DFT results

TlSr(CO$_3$)$_2$ (C2/c)
functional: DFT (r2SCAN)
carbon electric field gradient (V$_{zz}$): 2.84 ×10²¹ V/m²
electric field gradient asymmetry η at the carbon nucleus: 0.28

β-hafnium oxide phosphate
functional: DFT (r2SCAN)
electron band mass: 1.70 mₑ

HfZrSbAs (P6$_3$mc)
functional: DFT (r2SCAN)
imaginary part of the interband dielectric function at 0.5 eV: 53
imaginary part of the interband dielectric function at 0.75 eV: 40
imaginary part of the interband dielectric function at 1 eV: 33
imaginary part of the interband dielectric function at 1.25 eV: 28
imaginary part of the interband dielectric function at 1.5 eV: 21
imaginary part of the interband dielectric function at 2 eV: 16

AuScS$_2$ (C2/m)
functional: r2SCAN shifted to the HSE06 gap
n(589 nm) at 9° from c: 2.68
refractive index for 589 nm light polarised parallel to the b-axis: 3.08
589 nm index of refraction with vibration direction approximately normal to (100): 3.26

Ta2Se9 (C2/c)
functional: r2SCAN+rVV10 shifted to the HSE06 gap
computed absorption threshold measured from the band-gap energy: 0.08 eV
direct absorption edge (α = 10 μm⁻¹): 2.07 eV
linear absorption coefficient (direct transitions, 589 nm): 11 per μm
ideal solar conversion efficiency of a 0.5 micron thick PV cell without phonon-assisted absorption: 29.8 %

Nb$_8$Ir (I4/mmm)
functional: DFT (r2SCAN)
Re(ε) at 633 nm: -12
ε$_2$ at 633 nm: 30

W$_2$MnB$_2$ (P4/mbm)
functional: DFT (r2SCAN)
rigidity modulus: 208 GPa
Young's modulus of elasticity: 511 GPa
lateral contraction ratio ν: 0.23
density: 13.9 g cm⁻³
bulk modulus B: 313 GPa
elastic anisotropy (universal index): 0.14

LaYMg2 (P4/mmm)
functional: DFT (r2SCAN)
rigidity modulus: 22.0 GPa
Young's modulus of elasticity: 55.3 GPa
lateral contraction ratio ν: 0.26
density: 3.90 g cm⁻³
bulk modulus B: 37.9 GPa
elastic anisotropy (universal index): 3.3